DFT results

Q: What does AM05 give for the La-Ni-Ga compound LaNiGa in P-6m2?
A: The density of states within about 0.2 eV of the Fermi energy is 0.817 states/eV per atom and the average v<sub>F</sub> is 4.053 10⁵ m/s.

Q: What does r²SCAN give for the Ta-Nb-Au-In compound TaNb<sub>2</sub>Au<sub>6</sub>In<sub>3</sub> in Cmmm?
A: The average volume per atom is 18.5 A^3/atom.

Task: estimate the PBEsol result for Mg2TaPt3 in P4/mmm.
Answer: E<sub>f</sub> -0.76 eV per atom

Q: What does GW (G0W0 from HSE06) give for K<sub>2</sub>SnBrI<sub>3</sub> in Immm?
A: The calculated lowest direct band-gap energy E<sub>dir</sub> is 1.994 eV.

Q: What does PET-MAD-S 1.6 (machine-learned potential) give for the Ca-Au-Cu compound Ca<sub>2</sub>AuCu in Amm2?
A: The G<sub>VRH</sub> is 19.14 GPa, the E<sub>VRH</sub> is 50.04 GPa, the ν<sub>H</sub> is 0.307, the longitudinal sound velocity v<sub>l</sub> (polycrystalline) is 3.449 km s⁻¹, the transverse wave speed c<sub>T</sub> in a polycrystalline solid is 1.818 km s⁻¹ and the elastic-constant Debye temperature T<sub>D</sub> is 208.6 K.

Task: estimate the r²SCAN result for TiSi2C3 in I-4m2 (remark: doubtful).
Answer: electron band mass 0.31 m0

Q: What does LDA+U+SOC give for the La-Y-Pd compound LaYPd<sub>2</sub> in Pm?
A: The calculated E<sub>g</sub> is 0.00 eV.

Task: estimate the r²SCAN result for Cs4Ag2TaNbSe8 in F222.
Answer: longitudinal sound velocity v<sub>l</sub> (polycrystalline) 2.246 km s⁻¹, transverse wave speed c<sub>T</sub> in a polycrystalline solid 1.200 km s⁻¹ and elastic-constant Debye temperature T<sub>D</sub> 120.6 K